Simulation summary

non-crystalline In-Ga oxide of metal composition In:Ga = 1:2, In atom (bonded to 6 O at 2.08 to 2.45 Å), pristine structure from quench run 5 by r2SCAN with semicore states (remark: such values missed their lab check, which had only other elements; a learned potential made the glass) => quadrupole coupling C_Q of ¹¹⁵In -293 MHz
amorphous GaF3, ligand transfer F* + TiCl4 → Cl* + TiFCl3, which hands Cl to a top Ga atom (originally bonded to 5 F), 1.39 nm² cell by r2SCAN+rVV10 (remark: one site of one small amorphous model; the saddle may be that of another motion) => zero-point correction to the transition-state energy (relative to the separated reactants) 0.02 eV